Computed values

Within PBEsol on r2SCAN+rVV10 geometries, a free-standing ZrO₂ slab (parent phase: monoclinic P21/c, orientation: (001), cation layers: 6) (2×1 cell, bare faces, 1 zinc in place of zirconium and 1 oxygen vacancy per 54 Å² cell, dopants in the first cation layer from the surface) (remark: not checked against measurements) is found to have a Zn solution energy with wurtzite ZnO as source and monoclinic ZrO₂ as sink of -0.093 eV per Zn and a doping-induced shift of the dopant-side vacuum level relative to the far-side vacuum level of -0.53 eV.
Within one-shot HSE06 on r2SCAN+rVV10 orbitals and geometries, a freestanding anatase (I41/amd) TiO₂ (101) slab with 6 cation layers (2×1 cell, bare faces, 1 zinc in place of titanium and 1 oxygen vacancy per 39 Å² cell, dopants in the first cation layer from the surface) (remark: not checked against measurements) is found to have a solution energy (taking up wurtzite ZnO and giving off rutile TiO2) of 0.755 eV per Zn.
Within one-shot HSE06 on r2SCAN+rVV10 orbitals and geometries, a free-standing Hf₀.₅Zr₀.₅O₂ slab (parent phase: monoclinic P21/c, orientation: (001), cation layers: 6) (Hf and Zr alternating by plane, 2×1 in-plane cell, bare surfaces, substitutional Zn on Hf (1) and O vacancies (1) per 53 Å² cell, dopants in the middle of the film) (remark: not checked against measurements) is found to have a Zn solution energy with wurtzite ZnO as source and monoclinic HfO₂ as sink of 1.570 eV per Zn.